Calculations on SrNi2Pd3 in P6/mmm with r2SCAN meta-GGA yield a density of 8.52 g/cm³, an energy above competing phases of 133 meV/atom, a cohesive energy of 4.13 eV/atom and a states at Fermi level of 0.84 per eV per atom.
With r2SCAN meta-GGA, we obtain for YNiAl4Ge2 in R-3m a density of 4.51 g/cm³, an energy above competing phases of -56 meV/atom, a cohesive energy of 4.42 eV/atom and a states at Fermi level of 0.15 per eV per atom.